Calculated properties

HSEsol gives Zr2TiNb6 (space group Fmmm) a theoretical band gap of 0.00 eV.
DFT (PBEsol) gives NaICl2 (space group P6_3/mmc) a theoretical band gap of 1.31 eV.
r2SCAN meta-GGA gives ScLu2AlO6 (space group C2/m) (cell parameters taken from ScIn2AlO6) a theoretical band gap of 4.58 eV.
optB88-vdW predicts that MgZr3N (space group Pmmm) ((100) biaxial strain, ε = -1.2%) has a theoretical band gap of 0.00 eV.
HSE06 hybrid DFT predicts that TaCoNi (space group Imma) has a theoretical band gap of 0.00 eV.
DFT-LDA predicts that Pd2B (space group C2/m) (cell parameters taken from Ni2B) has a theoretical band gap of 0.00 eV.
HSEsol predicts that Cu2ZnSnSeTe3 (space group Cm) (+1% biaxial strain in the (001) plane) (remark: doubtful) has a theoretical band gap of 0.54 eV.
DFT (PBEsol) predicts that HfZrTi2Ni4Ge4 (space group Pm) (+1.12% shear strain between [010] and [001]) has a theoretical band gap of 0.62 eV.
HSE06 hybrid DFT predicts that VGe2 (space group P6222) (on the lattice of TiGe2) has a theoretical band gap of 0.00 eV.
GW (G0W0@r2SCAN) gives Mg2TiO4 (magnesium orthotitanate) (space group C2/m) a theoretical band gap of 4.91 eV.
DFT (PBEsol) gives La2Zn2GeSn (space group Amm2) a theoretical band gap of 0.00 eV.
HSE06 hybrid DFT predicts that CsScGeBr3Cl3 (space group P1) has a theoretical band gap of 4.11 eV.